Simulation summary

[DFT-r2SCAN] amorphous InGaZnO4 (cooled at 270 K/ps), O atom (bonded to 2 Ga and 1 Zn; 3.53 Å from the defect) at interstitial H (charge -1; as a hydroxyl; nearest metals In at 2.7 Å, In at 2.8 Å, Ga at 3.2 Å, In at 3.5 Å and Zn at 3.5 Å) (remark: not checked against measurements; a learned potential made the glass; it may ionize in a larger cell; metals trap two of the electrons, and in HSE06 such forms are almost never as stable as charge +1; without the cell's charged background, about 0.2 eV higher per unit of positive charge; with the core hole its sign may differ): initial-state O 1s binding-energy shift (relative to its element's mean in the defect-free film) = -0.13 eV, initial-state O 1s binding-energy shift (relative to the same atom without the defect) = -0.08 eV